{"formula": "gaseous MoBr2(CO)4", "case": "name: dibromotetracarbonylmolybdenum", "xc": "ωB97X-D3(BJ)", "q_Hirshfeld(Mo) [e]": 0.30, "partial charge per Br atom (Hirshfeld) [e]": -0.24, "charge per CO ligand (Hirshfeld) [e]": 0.05, "Hirshfeld atomic spin population of molybdenum": 1.35, "spin population (Hirshfeld) of each bromine atom": 0.21, "Hirshfeld spin population on each CO ligand": 0.05}
{"formula": "amorphous-phase InGaZnO4", "case": "O atom (bonded to 1 In, 2 Ga and 1 Zn; to 2 Ga and 1 Zn without the defect; 3.39 Å from the defect) at interstitial H (charge +1; as a hydroxyl; nearest metals Ga at 2.3 Å, Ga at 2.4 Å, Zn at 2.6 Å, Zn at 2.6 Å and Ga at 2.9 Å)", "xc": "r2SCAN", "remark": "not checked against measurements; a learned potential made the glass; without the cell's charged background, about 0.2 eV higher per unit of positive charge; with the core hole its sign may differ", "O 1s binding energy shift without final-state effects, relative to the O average in the defect-free film [eV]": 0.71, "O 1s binding energy shift in the initial-state approximation, relative to the same atom without the defect [eV]": 0.12}
{"formula": "amorphous SiO2 surface with 4.1 OH groups per nm²", "case": "band of the rock of CH3 bonded to Si (mixed with the antisymmetric Si-C stretch of CH3 bonded to Si; the 2nd highest in wavenumber of 3 such; 2 modes per cell) at the reacting site after the step O-H* + SiMe3(OEt) → O-SiMe3* + EtOH, simulation cell of 1.5 nm²", "xc": "PBEsol", "remark": "not checked against measurements; one small patch, and a learned potential made the glass; the product may have lower forms; rough, from few k-points", "in-plane IR intensity per cell (x + y) [km/mol]": 72}
{"formula": "beta-silicon nitride", "case": "Cr atom occupying a Si lattice site, charge 0, spin 1, about Cs symmetry, nucleus: Si with 4 N at 1.73 to 1.74 Å, 3.12 Å from the atom with the most spin, mean of 2 alike", "xc": "PBEsol on HSE06 geometries", "remark": "the isotropic part lacks core polarization", "isotropic hyperfine constant a(²⁹Si) [MHz]": -12.8, "anisotropic part b of the silicon-29 hyperfine interaction (where A∥ = a + 2b) [MHz]": -1.07}